DFT results

Within DFT-r2SCAN, intermetallic Pd8Ga [No. 139] is found to have an elastic constant C11 of 264 GPa, an elastic constant C12 of 117 GPa, an elastic constant C13 of 169 GPa, an elastic constant C33 of 213 GPa, an elastic constant C44 of 71.3 GPa and an elastic constant C66 of 18.9 GPa. Within r2SCAN+rVV10, potassium tetraiodoaurate(III) [No. 14] is found to have an elastic constant C11 of 18.8 GPa, an elastic constant C12 of 12.2 GPa, an elastic constant C13 of 9.5 GPa, an elastic constant C22 of 24.1 GPa, an elastic constant C23 of 11.2 GPa and an elastic constant C33 of 28.7 GPa. the bismuth ruthenium oxide Bi6RuO12 [No. 2] was studied in DFT-r2SCAN, where its elastic constant C24 equals 15.6 GPa, its elastic constant C25 equals 3.4 GPa, its elastic constant C26 equals -7.7 GPa, its elastic constant C34 equals 0.8 GPa, its elastic constant C35 equals 12.4 GPa and its elastic constant C36 equals 17.6 GPa. Sr6YCrB6O18 [No. 148] was studied in r2SCAN+U, where its elastic constant C15 equals 6.9 GPa. Within DFT-r2SCAN, YbPdSn [Pnma] is found to have an elastic constant C44 of 34.9 GPa, an elastic constant C55 of 19.6 GPa and an elastic constant C66 of 27.8 GPa. Within DFT-r2SCAN, the neodymium thulium sulfide NdTm3S6 [No. 11] is found to have an elastic constant C11 of 134 GPa, an elastic constant C12 of 39.7 GPa, an elastic constant C13 of 58.8 GPa, an elastic constant C22 of 143 GPa, an elastic constant C23 of 54.5 GPa and an elastic constant C33 of 147 GPa. Within DFT-r2SCAN, Sr2CuF7 [C2/c] is found to have an elastic constant C46 of -6.4 GPa. Within r2SCAN+rVV10, intermetallic CaIr4Bi12 [No. 204] is found to have an elastic constant C11 of 170 GPa, an elastic constant C12 of 46.1 GPa and an elastic constant C44 of 29.6 GPa. the bismuth chromium titanium oxide BiCr2TiO8 [No. 65] was studied in r2SCAN+U, where its elastic constant C11 equals 441 GPa, its elastic constant C12 equals 14.7 GPa, its elastic constant C13 equals 123 GPa, its elastic constant C22 equals 423 GPa, its elastic constant C23 equals 162 GPa and its elastic constant C33 equals 414 GPa. Within r2SCAN+rVV10, SnTe2Se6 [No. 12] is found to have an elastic constant C46 of 9.9 GPa. Within r2SCAN+U, Mg2InWO6 [P1] is found to have an elastic constant C11 of 292 GPa, an elastic constant C12 of 131 GPa, an elastic constant C13 of 102 GPa, an elastic constant C22 of 274 GPa, an elastic constant C23 of 112 GPa and an elastic constant C33 of 258 GPa. Mg2Au4ZnIn [R-3m] was studied in DFT-r2SCAN, where its elastic constant C11 equals 158 GPa, its elastic constant C12 equals 86.2 GPa, its elastic constant C13 equals 71.8 GPa, its elastic constant C33 equals 149 GPa, its elastic constant C44 equals 18.3 GPa and its elastic constant C14 equals -21.5 GPa. Within DFT-r2SCAN, intermetallic Sc6IrAl5 [No. 65] is found to have an elastic constant C11 of 190 GPa, an elastic constant C12 of 1.4 GPa, an elastic constant C13 of 85.3 GPa, an elastic constant C22 of 192 GPa, an elastic constant C23 of 77.5 GPa and an elastic constant C33 of 120 GPa. Within r2SCAN+rVV10, C12H10CoN8 [No. 2] is found to have an elastic constant C11 of 37.6 GPa, an elastic constant C12 of 15.3 GPa, an elastic constant C13 of 4.9 GPa, an elastic constant C22 of 37.7 GPa, an elastic constant C23 of 9.5 GPa and an elastic constant C33 of 22.5 GPa. the lanthanum scandium platinum germanide La2ScPt4Ge3 [No. 115] was studied in DFT-r2SCAN, where its elastic constant C11 equals 164 GPa, its elastic constant C12 equals 80.9 GPa, its elastic constant C13 equals 119 GPa, its elastic constant C33 equals 151 GPa, its elastic constant C44 equals 31.7 GPa and its elastic constant C66 equals 18.7 GPa. Sr3Al2SnGe [Imm2] was studied in DFT-r2SCAN, where its elastic constant C11 equals 103 GPa, its elastic constant C12 equals 16.6 GPa, its elastic constant C13 equals 20.8 GPa, its elastic constant C22 equals 70.7 GPa, its elastic constant C23 equals 20.4 GPa and its elastic constant C33 equals 88.1 GPa. the magnesium nickel oxide Mg2Ni3O8 [No. 12] was studied in r2SCAN+U, where its elastic constant C46 equals -10.0 GPa. C10H22N4O10 [No. 5] was studied in r2SCAN+rVV10, where its elastic constant C44 equals 3.3 GPa, its elastic constant C55 equals 17.8 GPa, its elastic constant C66 equals 2.0 GPa, its elastic constant C15 equals -3.1 GPa, its elastic constant C25 equals -0.1 GPa and its elastic constant C35 equals 0.4 GPa. Within DFT-r2SCAN, V6MoGe2 [C2/m] is found to have an elastic constant C44 of 89.6 GPa, an elastic constant C55 of 107 GPa, an elastic constant C66 of 97.9 GPa, an elastic constant C15 of 5.3 GPa, an elastic constant C25 of 0.3 GPa and an elastic constant C35 of -14.3 GPa. NH4GdP4O12 [No. 15] was studied in DFT-r2SCAN, where its elastic constant C44 equals 39.4 GPa, its elastic constant C55 equals 31.3 GPa, its elastic constant C66 equals 28.4 GPa, its elastic constant C15 equals -4.6 GPa, its elastic constant C25 equals -0.8 GPa and its elastic constant C35 equals -5.1 GPa. the titanium carbide Ti3C2 [No. 70] was studied in DFT-r2SCAN, where its elastic constant C11 equals 356 GPa, its elastic constant C12 equals 106 GPa, its elastic constant C13 equals 82.5 GPa, its elastic constant C22 equals 343 GPa, its elastic constant C23 equals 90.4 GPa and its elastic constant C33 equals 390 GPa. Within DFT-r2SCAN, the silver copper magnesium fluoride AgCuMgF6 [No. 163] is found to have an elastic constant C11 of 120 GPa, an elastic constant C12 of 70.7 GPa, an elastic constant C13 of 50.0 GPa, an elastic constant C33 of 65.7 GPa, an elastic constant C44 of 18.0 GPa and an elastic constant C15 of 4.5 GPa. intermetallic CaAuInAl [No. 38] was studied in DFT-r2SCAN, where its elastic constant C44 equals 36.4 GPa, its elastic constant C55 equals 45.5 GPa and its elastic constant C66 equals 65.1 GPa. Mg4Rh2PdAu [R-3m] was studied in DFT-r2SCAN, where its elastic constant C11 equals 207 GPa, its elastic constant C12 equals 76.8 GPa, its elastic constant C13 equals 65.8 GPa, its elastic constant C33 equals 218 GPa, its elastic constant C44 equals 54.0 GPa and its elastic constant C14 equals -15.0 GPa. MoCrLaCaO6 [No. 7] was studied in r2SCAN+U, where its elastic constant C11 equals 284 GPa, its elastic constant C12 equals 167 GPa, its elastic constant C13 equals 115 GPa, its elastic constant C22 equals 273 GPa, its elastic constant C23 equals 107 GPa and its elastic constant C33 equals 342 GPa. Sc3RhC4 [C2/m] was studied in DFT-r2SCAN, where its elastic constant C46 equals -7.9 GPa. Sr2AuSn [P4/mmm] was studied in DFT-r2SCAN, where its elastic constant C11 equals 63.8 GPa, its elastic constant C12 equals 24.5 GPa, its elastic constant C13 equals 26.1 GPa, its elastic constant C33 equals 78.7 GPa, its elastic constant C44 equals 25.4 GPa and its elastic constant C66 equals 22.1 GPa. Sc3OsC4 [C2/m] was studied in DFT-r2SCAN, where its elastic constant C11 equals 403 GPa, its elastic constant C12 equals 147 GPa, its elastic constant C13 equals 89.3 GPa, its elastic constant C22 equals 442 GPa, its elastic constant C23 equals 135 GPa and its elastic constant C33 equals 289 GPa. intermetallic MgAgAu4Zn2 [No. 166] was studied in DFT-r2SCAN, where its elastic constant C11 equals 165 GPa, its elastic constant C12 equals 104 GPa, its elastic constant C13 equals 89.9 GPa, its elastic constant C33 equals 175 GPa, its elastic constant C44 equals 16.3 GPa and its elastic constant C14 equals -22.2 GPa. Within DFT-r2SCAN, intermetallic V2Co3Zn2 [No. 166] is found to have an elastic constant C11 of 285 GPa, an elastic constant C12 of 111 GPa, an elastic constant C13 of 108 GPa, an elastic constant C33 of 262 GPa, an elastic constant C44 of 48.8 GPa and an elastic constant C14 of 10.7 GPa. Within DFT-r2SCAN, NaN4H12B [No. 9] is found to have an elastic constant C11 of 25.8 GPa, an elastic constant C12 of 11.2 GPa, an elastic constant C13 of 6.6 GPa, an elastic constant C22 of 21.3 GPa, an elastic constant C23 of 7.1 GPa and an elastic constant C33 of 24.9 GPa. the strontium thulium oxide SrTm2O4 [No. 62] was studied in DFT-r2SCAN, where its elastic constant C44 equals 80.7 GPa, its elastic constant C55 equals 70.0 GPa and its elastic constant C66 equals 67.9 GPa.